| formula | space group | case | method | remark | calculated direct gap E$_{g}$,dir [eV] | measured |
|---|---|---|---|---|---|---|
| ordered Ba$_{0.5}$Sr$_{0.5}$F$_{2}$ | Pmn2$_{1}$ | [010], [100] shear strain component = +2.4% | GGA-PBE | - | 6.910 | - |
| ordered Sc$_{0.75}$Al$_{0.25}$N | P4/mmm | uniaxially strained by +2.4% along [110] | GGA-PBE | doubtful: the gap is so narrow that the bands may be crossed or inverted | 0.078 | - |
| 19H-silicon carbide | - | +1% isotropic strain within the (10-10) plane | HSE06@PBE | - | 4.127 | unstrained SiC (cubic, F-43m): smallest direct gap 6.0 eV (300 K) |
| In2TeSe | P-6m2 | +1.5% biaxial strain in the (0001) plane | HSE | - | 0.431 | - |
| YGa2AlN4 | Pm | - | HSEsol | - | 3.195 | - |
| O3-sodium cobalt oxide | - | - | GW (G0W0 from PBE) | - | 1.796 | - |
| tungsten ditelluride | - | 2D form | PBE0@PBE | - | 2.422 | - |
| TiSnS$_{2}$Se$_{2}$ | P3m1 | -1% isotropic strain within the (0001) plane | rSCAN | - | 0.374 | - |
| lead iodide | - | 2D form | GGA-PBE | - | 2.878 | - |
| BiSbTe3 | - | sheet | HSE06@PBE | - | 1.383 | - |
| cesium copper yttrium bromide (Cs$_{2}$CuYBr$_{6}$) | Fm-3m | - | HSE03 | - | 4.074 | - |
| germanium selenide | - | 2D form | HSE03 | - | 1.188 | - |